First-principles data

S3 Sn4 Te1 (Pm) / r²SCAN's bands fitted to HSE06's (with spin-orbit coupling) / E_CBM − E_VBM of the bands used (HSE06+SOC) 0.67 eV
Mg3 S2 Se1 (C2/c), temperature: 900, bands: hse06, carriers: holes, doping: 19 / r²SCAN's bands fitted to HSE06's (with spin-orbit coupling) / E_CBM − E_VBM of the bands used (HSE06+SOC) 3.28 eV
Bi1 Ga2 S4 (P4/nnc) / r²SCAN's bands fitted to HSE06's (with spin-orbit coupling) / E_CBM − E_VBM of the bands used (HSE06+SOC) 2.46 eV
Al1 Cu1 Te2 (I-42d), temperature: 900, bands: hse06, carriers: electrons, doping: 19 / r²SCAN's bands fitted to HSE06's (with spin-orbit coupling) / E_CBM − E_VBM of the bands used (HSE06+SOC) 2.02 eV
LaZnPO (P4/nmm) / r²SCAN's bands fitted to HSE06's (with spin-orbit coupling) / E_CBM − E_VBM of the bands used (HSE06+SOC) 1.37 eV
Cd2 In1 Li1 Te4 (I-42m) / r²SCAN's bands fitted to HSE06's (with spin-orbit coupling) / E_CBM − E_VBM of the bands used (HSE06+SOC) 1.85 eV
Al1 Cd1 S1 Sb1 (Pmn21), temperature: 300, bands: hse06, carriers: holes, doping: 19 / r²SCAN's bands fitted to HSE06's (with spin-orbit coupling) / E_CBM − E_VBM of the bands used (HSE06+SOC) 1.43 eV
monoclinic ZnAs2 / r²SCAN's bands fitted to HSE06's (with spin-orbit coupling) / E_CBM − E_VBM of the bands used (HSE06+SOC) 0.93 eV
Ga2 Mo1 O6 (P42/mnm), temperature: 900, bands: hse06, carriers: holes, doping: 19 / r²SCAN's bands fitted to HSE06's (with spin-orbit coupling) / E_CBM − E_VBM of the bands used (HSE06+SOC) 2.10 eV
CdZnTeSe (R3m) / r²SCAN's bands fitted to HSE06's (with spin-orbit coupling) / E_CBM − E_VBM of the bands used (HSE06+SOC) 1.45 eV
Ge3 Sc1 Te6 (P-1), temperature: 600, bands: hse06, carriers: holes, doping: 19 / r²SCAN's bands fitted to HSE06's (with spin-orbit coupling) / E_CBM − E_VBM of the bands used (HSE06+SOC) 0.85 eV
Ba2 Bi1 In1 S5 (Cmc21) / r²SCAN's bands fitted to HSE06's (with spin-orbit coupling) / E_CBM − E_VBM of the bands used (HSE06+SOC) 2.05 eV
Ag2 Al1 Ga1 S4 (I-4) / r²SCAN's bands fitted to HSE06's (with spin-orbit coupling) / E_CBM − E_VBM of the bands used (HSE06+SOC) 2.70 eV
Ag1 Al1 Se4 Sn1 (I-4) / r²SCAN's bands fitted to HSE06's (with spin-orbit coupling) / E_CBM − E_VBM of the bands used (HSE06+SOC) 2.01 eV
Cu2 Ga2 Se1 Te3 (C2) / r²SCAN's bands fitted to HSE06's (with spin-orbit coupling) / E_CBM − E_VBM of the bands used (HSE06+SOC) 1.12 eV
Cu2 Ga1 In1 Te4 (I-4) / r²SCAN's bands fitted to HSE06's (with spin-orbit coupling) / E_CBM − E_VBM of the bands used (HSE06+SOC) 1.19 eV